Simulation summary

Zn₄Ni₂Ti₅ (Pbam) / r2SCAN / Ti 3d orbital occupancy per atom: 3.1 / mean energy of the filled titanium 3d states measured from the Fermi level: -1.80 eV / Ni 3d orbital occupancy per atom: 8.8 / mean energy of the filled nickel 3d states measured from the Fermi level: -2.85 eV / Zn 3d orbital occupancy per atom: 9.9 / mean energy of the filled zinc 3d states measured from the Fermi level: -7.28 eV
monoclinic WGd₂O₆ / r2SCAN / O 2p orbital occupancy per atom: 4.8 / centre of gravity of the occupied O 2p states with respect to the top of the valence band: -2.74 eV
SnIr₄Sr₂Sb₃ (P4̄m2) / r2SCAN / Ir 5d orbital occupancy per atom: 8.3 / mean energy of the filled iridium 5d states measured from the Fermi level: -2.84 eV / Sn 5s orbital occupancy per atom: 1.4 / mean energy of the filled tin 5s states measured from the Fermi level: -8.00 eV / Sn 5p orbital occupancy per atom: 2.8 / mean energy of the filled tin 5p states measured from the Fermi level: -3.67 eV
GaZnAu (F4̄3m) / r2SCAN / Ga 4p orbital occupancy per atom: 2.6 / mean energy of the filled gallium 4p states measured from the Fermi level: -3.38 eV
C₂H₈Cl₂CuN₄ (C2/c) / r2SCAN+rVV10 / Cu 3d orbital occupancy per atom: 9.4 / centre of gravity of the occupied Cu 3d states with respect to the top of the valence band: -2.01 eV / C 2p orbital occupancy per atom: 3.1 / centre of gravity of the occupied C 2p states with respect to the top of the valence band: -5.24 eV / N 2p orbital occupancy per atom: 3.2 / centre of gravity of the occupied N 2p states with respect to the top of the valence band: -5.53 eV
Au₂Co₂Zr₅ (Cmce) / r2SCAN / Zr 4d orbital occupancy per atom: 3.1 / mean energy of the filled zirconium 4d states measured from the Fermi level: -2.09 eV / Co 3d orbital occupancy per atom: 7.9 / mean energy of the filled cobalt 3d states measured from the Fermi level: -2.00 eV / Au 5d orbital occupancy per atom: 9.5 / mean energy of the filled gold 5d states measured from the Fermi level: -5.41 eV
CoHgCl₄ (P4̄2c) / r2SCAN+U+rVV10 / Hg 5d orbital occupancy per atom: 10 / centre of gravity of the occupied Hg 5d states with respect to the top of the valence band: -5.52 eV / Co 3d orbital occupancy per atom: 7.2 / centre of gravity of the occupied Co 3d states with respect to the top of the valence band: -2.99 eV / Cl 3p orbital occupancy per atom: 5.6 / centre of gravity of the occupied Cl 3p states with respect to the top of the valence band: -2.02 eV
CuNiSc₆ (I4/mmm) / r2SCAN / Sc 3d orbital occupancy per atom: 1.9 / mean energy of the filled scandium 3d states measured from the Fermi level: -1.25 eV / Ni 3d orbital occupancy per atom: 8.9 / mean energy of the filled nickel 3d states measured from the Fermi level: -2.10 eV / Cu 3d orbital occupancy per atom: 9.7 / mean energy of the filled copper 3d states measured from the Fermi level: -3.54 eV
BiMgSr₂Sb (Cmc2₁) / r2SCAN+rVV10 / Bi 6s orbital occupancy per atom: 1.8 / centre of gravity of the occupied Bi 6s states with respect to the top of the valence band: -10.03 eV / Bi 6p orbital occupancy per atom: 4.9 / centre of gravity of the occupied Bi 6p states with respect to the top of the valence band: -1.40 eV / Sb 5s orbital occupancy per atom: 1.8 / centre of gravity of the occupied Sb 5s states with respect to the top of the valence band: -8.56 eV
K2UTiO6 (Fm-3m) / r2SCAN / Ti 3d orbital occupancy per atom: 1.9 / centre of gravity of the occupied Ti 3d states with respect to the top of the valence band: -2.93 eV / O 2p orbital occupancy per atom: 4.7 / centre of gravity of the occupied O 2p states with respect to the top of the valence band: -1.97 eV
NbCu₂Ge (P4/mmm) / r2SCAN / Cu 3d orbital occupancy per atom: 9.7 / mean energy of the filled copper 3d states measured from the Fermi level: -3.17 eV / Nb 4d orbital occupancy per atom: 4.6 / mean energy of the filled niobium 4d states measured from the Fermi level: -2.67 eV / Ge 4s orbital occupancy per atom: 1.4 / mean energy of the filled germanium 4s states measured from the Fermi level: -9.49 eV
CuRb₂SbCl₆ (Fm3̄m) / r2SCAN+rVV10 / Sb 5p orbital occupancy per atom: 2.0 / Cl 3p orbital occupancy per atom: 5.6 / centre of gravity of the occupied Cl 3p states with respect to the top of the valence band: -4.17 eV